Simulation summary

## TaW7 (space group #123), isolated La impurity
r²SCAN results
remark: it replaces Ta
heat of solution at saturation: 4.31 eV
change of volume: 5.8 Å³ per solute atom

## Y2ScInS6 (space group #146), antisite indium on the yttrium sublattice, 3a (0, 0, 0.5)
HSE06 results
transition level above valence band (+2/0): 0.50 eV
transition level below conduction band (+2/0): 2.15 eV

## Ge2O3F2 (space group P-1), (110) surface, ending in half a plane of F over GeF
r²SCAN results
outer atoms move out from slab middle (F): 0.82 Å

## Ag2MgGeS4 (space group #82), nickel atom occupying a magnesium lattice site, in the growth limit that most favours this defect
r²SCAN with HSE06 band edges results
remark: further charges may be stable
formation energy with Fermi level at valence band top (charge +2): 0.12 eV
formation energy with Fermi level at valence band top (charge +1): -0.36 eV
formation energy with Fermi level at valence band top (charge 0): 0.18 eV
formation energy with Fermi level at valence band top (charge -1): 2.08 eV
formation energy with Fermi level at valence band top (charge -2): 4.91 eV

## IrSiS (space group #14), interstitial hydrogen
HSE06 results
remark: further charges may be stable
transition level above valence band (+1/-1): 1.27 eV
transition level below conduction band (+1/-1): 0.54 eV

## Na6MgS4 (space group #186), vacancy on the magnesium sublattice
r²SCAN with HSE06 band edges results
remark: further charges may be stable
zero phonon line (electron capture at charge 0): 2.06 eV
relaxation energy (electron capture at charge 0): 2.24 eV
mean phonon energy (electron capture at charge 0): 26 meV
lower bound on the Huang Rhys factor (electron capture at charge 0): 86.2
classical barrier to nonradiative capture (electron capture at charge 0): 0.00 eV

## InBi (space group #129), isolated Al impurity
r²SCAN+rVV10 results
remark: it replaces In; with a chemical potential of -0.05 eV for the replaced atom
heat of solution from its element: 0.36 eV

## M'-type LuTaO4, magnesium atom occupying a lutetium lattice site
r²SCAN with HSE06 band edges results
remark: further charges may be stable
zero phonon line (electron capture at charge 0): 4.87 eV
relaxation energy (electron capture at charge 0): 1.44 eV
mean phonon energy (electron capture at charge 0): 56 meV
lower bound on the Huang Rhys factor (electron capture at charge 0): 25.9
classical barrier to nonradiative capture (electron capture at charge 0): 2.04 eV
emission peak if radiative (electron capture at charge 0): 3.43 eV

## ZnGa2O4 (space group #74), silicon atom occupying a gallium lattice site, lattice site 4e (0, 0.25, 0.63), growth environment where the defect forms most readily
r²SCAN with HSE06 band edges results
formation energy with Fermi level in mid gap: -0.29 eV

## BaCa2Se3 (10-10) (space group #164), outermost layer a half layer of BaSe, subsurface CaSe, from the bulk band edges
r²SCAN+rVV10 results
ionization energy: 4.42 eV

## BaTe2O6 (space group #63), vacancy on the barium sublattice
r²SCAN with HSE06 band edges results
remark: further charges may be stable
unpaired electrons (charge +2): 0.00
unpaired electrons (charge +1): 1
unpaired electrons (charge 0): 0.00
unpaired electrons (charge -1): 1
unpaired electrons (charge -2): 0.00

## post-perovskite MgGeO3 (space group Cmcm), Li on Mg's site
r²SCAN with HSE06 band edges results
remark: further charges may be stable
emission width at 300 K (electron capture at charge 0): 0.80 eV

## CaTaRh2 (100) (space group #123), outermost layer a half layer of Rh, subsurface CaTa
r²SCAN results
surface energy: 1.74 J/m2

## wurtzite GaSb, interstitial gallium
r²SCAN+rVV10 with HSE06 band edges results
remark: further charges may be stable
transition level above valence band (+1/0): 0.73 eV
transition level below conduction band (+1/0): 0.01 eV

## La3CuO6 (110) (space group #10), outermost layer O, subsurface O and LaO, from the bulk band edges
r²SCAN results
ionization energy: 5.56 eV

## Cs2LiAl3F12 (space group #166), oxygen atom occupying a fluorine lattice site, Wyckoff site 18h, x = 0.13, y = 0.87, z = 0.18
r²SCAN with HSE06 band edges results
transition level above valence band (+1/0): 1.49 eV
transition level below conduction band (+1/0): 8.12 eV
transition level above valence band (0/-1): 4.19 eV
transition level below conduction band (0/-1): 5.42 eV

## ordered Sr0.25Ca0.75F2 (110) (space group #221), outermost layer Ca2F4, subsurface SrCaF4, from the bulk band edges
HSE06 results
electron affinity: -0.29 eV

## C22H8F8 (space group #2), vacancy on the hydrogen sublattice, 2i site at (0.52, 0.44, 0.86)
r²SCAN+rVV10 with HSE06 band edges results
transition level above valence band (0/-1): 2.98 eV
transition level below conduction band (0/-1): 0.45 eV

## YFe2O4 (10-110) (space group #166), outermost layer O, subsurface Fe (out of FeO), O, O (out of FeO), Y, FeO and O
r²SCAN results
surface energy: 1.11 J/m2

## CuZn2AlSe4 (space group #121), neutral vacancy on the selenium sublattice, Se-rich limit
r²SCAN results
formation energy: 3.71 eV

## L21 ScAu2In (111), outermost layer a half layer of In, subsurface Au
r²SCAN results
surface energy: 1.07 J/m2

## PbTe2 (111) (space group #205), outermost layer a half layer of Pb, subsurface Te, from the bulk band edges
HSE06 results
electron affinity: 3.00 eV

## NiPdSi (space group P-62m), (0001) surface, ending in Ni3Si2 over Pd3Si and, on the other side, ending in Pd3Si over Ni3Si2
r²SCAN results
mean surface energy: 1.97 J/m²
mean tensile surface stress averaged over directions: 1.6 N/m

## Ca3MgTe4 (241) (space group #65), outermost layer Ca2Te2 (out of Ca3MgTe4), subsurface Ca3MgTe4, from the bulk band edges
HSE06 results
electron affinity: 2.49 eV

## C28H22CuN8O6 (101) (space group #2), outermost layer H (out of CuH6O2), subsurface H (out of H2O), CH (out of C2H3), CN (out of C2N), N, C2H (out of C3H2), a half layer of C, CH, a half layer of C, N, CH (out of C3H2), C2N, C (out of C2N), CH2 (out of C2H3), C, CO, HO (out of H2O), CuH5O2 (out of CuH6O2) and H2O, from the bulk band edges
HSE06 results
electron affinity: 1.95 eV

## Cu2ScO4 (space group C2/c), (111) surface, ending in 2 O over ScO, from the bulk band edges
r²SCAN results
ionization energy: 5.81 eV

## Ca3WO6 (space group #14), lithium atom occupying a calcium lattice site, 2a (0, 0, 0)
r²SCAN with HSE06 band edges results
remark: further charges may be stable
zero phonon line (electron capture at charge 0): 3.52 eV
relaxation energy (electron capture at charge 0): 1.43 eV
mean phonon energy (electron capture at charge 0): 49 meV
lower bound on the Huang Rhys factor (electron capture at charge 0): 29.4
classical barrier to nonradiative capture (electron capture at charge 0): 0.76 eV
emission peak if radiative (electron capture at charge 0): 2.09 eV

## Rb3Pr3P4S16 (space group #2), vacancy on the rubidium sublattice, most favourable growth environment for this defect, position 2i, (x, y, z) = (0.11, 0.19, 0.25)
r²SCAN+rVV10 with HSE06 band edges results
remark: further charges may be stable
formation energy with Fermi level in mid gap: 0.03 eV

## Lu3Al5O12 (space group Ia-3d), (110) surface, ending in half a plane of Al over O
r²SCAN results
filled surface states above valence top: 1.38 eV
empty surface states below conduction bottom: 0.67 eV
tensile surface stress averaged over directions: -0.5 N/m

## Ta2V0.083Mg0.917O6 (space group #136), random mixed crystal
r²SCAN+U results
mean sizes of spin moments in atomic spheres (V): 2.12 μB

## diamond (C), boron–beryllium defect pair (B(C)–Be(C))
HSE06 results
binding energy (positive if they attract) (Fermi level at the valence band's top): 2.02 eV
binding energy (positive if they attract) (Fermi level at mid-gap): -0.58 eV
binding energy (positive if they attract) (Fermi level at the conduction band's bottom): -4.03 eV
binding energy (positive if they attract) (between neutral defects): 2.11 eV

## ordered ZnTe0.2Se0.8 (space group #119), antisite selenium on the zinc sublattice, lattice site 4e (0, 0, 0.19), growth environment where the defect forms most readily
r²SCAN with HSE06 band edges results
formation energy with Fermi level in mid gap: 2.25 eV